First-principles data

Formula  Space group  Functional  Remark  Formation energy per atom [eV atom⁻¹]
Ga₂InScSe₆  No. 164  PBEsol  -  -0.71
FSbSn  No. 187  PET-MAD-S 1.6 (machine-learned potential)  doubtful: it includes the strain energy of another functional's geometry  -0.72